DFT results

CsAl(NH<sub>2</sub>)<sub>4</sub> [P4/n] was studied in r2SCAN+rVV10, where its mean Cs on-site force constant equals 35 N/m, its mean Al on-site force constant equals 412 N/m, its mean N on-site force constant equals 609 N/m and its mean H on-site force constant equals 261 N/m.
stannite Ag<sub>2</sub>CdSnS<sub>4</sub> was studied in r2SCAN+rVV10, where its mean Ag on-site force constant equals 49 N/m, its mean Cd on-site force constant equals 90 N/m, its mean Sn on-site force constant equals 219 N/m and its mean S on-site force constant equals 129 N/m.
Na2ZnGe2S6 [Cc] was studied in r2SCAN, where its mean Na on-site force constant equals 26 N/m, its mean Zn on-site force constant equals 107 N/m, its mean Ge on-site force constant equals 270 N/m and its mean S on-site force constant equals 139 N/m.
Within r2SCAN, SrIrO<sub>4</sub> [Pbcm] is found to have a mean Sr on-site force constant of 103 N/m, a mean Ir on-site force constant of 661 N/m and a mean O on-site force constant of 205 N/m.
CoAl<sub>2</sub>Cr<sub>3</sub>S<sub>8</sub> [R3m] was studied in r2SCAN, where its mean Co on-site force constant equals 110 N/m, its mean Al on-site force constant equals 157 N/m, its mean Cr on-site force constant equals 197 N/m and its mean S on-site force constant equals 160 N/m.
Within r2SCAN, Al2CrS4 [P-1] is found to have a mean Al on-site force constant of 141 N/m, a mean Cr on-site force constant of 104 N/m and a mean S on-site force constant of 146 N/m.
Within r2SCAN, CuInSnS4 [Imma] is found to have a mean Cu on-site force constant of 49 N/m, a mean In on-site force constant of 133 N/m, a mean Sn on-site force constant of 164 N/m and a mean S on-site force constant of 130 N/m.
Within r2SCAN, apatite-type Sr<sub>5</sub>(AsO<sub>4</sub>)<sub>3</sub>Cl is found to have a mean Sr on-site force constant of 107 N/m, a mean As on-site force constant of 815 N/m, a mean O on-site force constant of 245 N/m and a mean Cl on-site force constant of 50 N/m.
perite (PbBiO<sub>2</sub>Cl) was studied in r2SCAN, where its mean Pb on-site force constant equals 105 N/m, its mean Bi on-site force constant equals 218 N/m, its mean O on-site force constant equals 139 N/m and its mean Cl on-site force constant equals 27 N/m.
Within r2SCAN, Li<sub>4</sub>SrBi<sub>2</sub> [R-3m] is found to have a mean Li on-site force constant of 34 N/m, a mean Sr on-site force constant of 50 N/m and a mean Bi on-site force constant of 69 N/m.
B2 HfRu was studied in r2SCAN, where its mean Hf on-site force constant equals 207 N/m and its mean Ru on-site force constant equals 203 N/m.
Ca<sub>2</sub>PtGe<sub>3</sub> [P6/mmm] was studied in r2SCAN, where its mean Ca on-site force constant equals 59 N/m, its mean Pt on-site force constant equals 138 N/m and its mean Ge on-site force constant equals 137 N/m.
Ca<sub>2</sub>GaRuO<sub>6</sub> [P2<sub>1</sub>/c] was studied in r2SCAN, where its mean Ca on-site force constant equals 127 N/m, its mean Ga on-site force constant equals 234 N/m, its mean Ru on-site force constant equals 565 N/m and its mean O on-site force constant equals 193 N/m.
Within r2SCAN, tetragonal Nb<sub>3</sub>Si is found to have a mean Nb on-site force constant of 188 N/m and a mean Si on-site force constant of 216 N/m.
In<sub>2</sub>TeS<sub>2</sub> [I4<sub>1</sub>md] was studied in r2SCAN+rVV10, where its mean In on-site force constant equals 152 N/m, its mean Te on-site force constant equals 87 N/m and its mean S on-site force constant equals 132 N/m.
Ag<sub>2</sub>GaSbS<sub>4</sub> [Pmn2<sub>1</sub>] was studied in r2SCAN, where its mean Ag on-site force constant equals 41 N/m, its mean Ga on-site force constant equals 173 N/m, its mean Sb on-site force constant equals 119 N/m and its mean S on-site force constant equals 118 N/m.
Sc<sub>5</sub>Hf<sub>3</sub>N<sub>8</sub> [R-3m] was studied in r2SCAN, where its mean Sc on-site force constant equals 220 N/m, its mean Hf on-site force constant equals 279 N/m and its mean N on-site force constant equals 209 N/m.
Sc(HCO<sub>2</sub>)<sub>3</sub> [R-3c] was studied in r2SCAN+rVV10, where its mean Sc on-site force constant equals 270 N/m, its mean H on-site force constant equals 223 N/m, its mean C on-site force constant equals 926 N/m and its mean O on-site force constant equals 423 N/m.
rhombohedral La<sub>2</sub>NiMnO<sub>6</sub> was studied in r2SCAN+U, where its mean La on-site force constant equals 171 N/m, its mean Ni on-site force constant equals 234 N/m, its mean Mn on-site force constant equals 465 N/m and its mean O on-site force constant equals 174 N/m.
Within r2SCAN, Pr2O2(CN2) [P-3m1] is found to have a mean Pr on-site force constant of 223 N/m, a mean C on-site force constant of 852 N/m, a mean O on-site force constant of 164 N/m and a mean N on-site force constant of 476 N/m.
Within r2SCAN+rVV10, Cs<sub>2</sub>HfI<sub>6</sub> [Fm-3m] is found to have a mean Cs on-site force constant of 15 N/m, a mean Hf on-site force constant of 146 N/m and a mean I on-site force constant of 54 N/m.
Ba3Sn2 [P43212] was studied in r2SCAN, where its mean Ba on-site force constant equals 44 N/m and its mean Sn on-site force constant equals 59 N/m.
Within r2SCAN, ZnGaON [Pmc21] is found to have a mean Zn on-site force constant of 162 N/m, a mean Ga on-site force constant of 316 N/m, a mean O on-site force constant of 201 N/m and a mean N on-site force constant of 308 N/m.
Ag<sub>2</sub>O(SO<sub>4</sub>) [C2/m] was studied in r2SCAN, where its mean Ag on-site force constant equals 187 N/m, its mean S on-site force constant equals 1080 N/m and its mean O on-site force constant equals 296 N/m.